Computed values

Compound  Symmetry  Theory  Result
Ag₃Ga  P-6m2  r2SCAN  unscreened Drude plasma energy 7.43 eV; minimum principal-axis bare plasma energy ħω_p,min 7.27 eV; lowest-energy plasmon 8.70 eV; −ε′/ε″ (633 nm) 2.7; fraction of incident sunlight absorbed by an opaque specimen 17 %; T_lum (film thickness 10 nm) 34 %
Sc₄SnN₂S  P-6m2  r2SCAN  Sc-3d N(E_F) per eV per Sc atom 0.59; Sn-5s N(E_F) per eV per Sn atom 0.015; Sn-5p N(E_F) per eV per Sn atom 0.13; N-2p N(E_F) per eV per N atom 0.028; S-3p N(E_F) per eV per S atom 0.038
Hf₂VAl  P4/mmm  r2SCAN  ω_p 3.21 eV; r.m.s. Fermi speed 4.03 ×10⁵ m/s; ρ_0 × λ 21.1 ×10⁻¹⁶ Ω m²; smallest intraband plasma frequency 2.89 eV; max. plasma freq. 3.35 eV; ρλ along the most favorable axis 19.6 ×10⁻¹⁶ Ω m²
Ba₆AuP₂N  P2₁/c  r²SCAN+rVV10  calculated E_g 0.00 eV
MgRhPt  Imma  r2SCAN  shear modulus 75.7 GPa; Young's modulus E 198 GPa; lateral contraction ratio ν 0.31; D_calc 10.8 g/cm3; bulk modulus under hydrostatic loading 172 GPa; A^U 0.59
Zr2AuIn  P4/mmm  r2SCAN  electronic density of states N(E_F) with SO coupling 0.89 per eV per atom
VNiPd  C2/m  r2SCAN  ΔE_f -0.22 eV/atom
Na₂TeBr₆  R-3  r²SCAN+rVV10  in-plane (ab) electron effective mass 3.1 m_0; c-axis electron effective mass 1.1 m_0
ScPO4  P6422  r2SCAN  effective mass of holes in the a–b plane 5.5 m_0; c-axis hole effective mass 4.4 m_0
MgMn5Se6  C2/m  r2SCAN  ⟨q_Bader⟩(Mg) 1.68 e; ⟨q_Bader⟩(Mn) 1.20 e; ⟨q_Bader⟩(Se) -1.28 e
ordered Ba₂.₅Sr₁.₅Ni  Ibam  r2SCAN  ΔE_f 0.04 eV/atom
Se₂S  C2  r²SCAN+rVV10  electron m* at 4° relative to the c axis 0.22 m_0; effective electron mass at 4° to the a* axis 0.53 m_0; electron mass parallel to the b-axis 0.69 m_0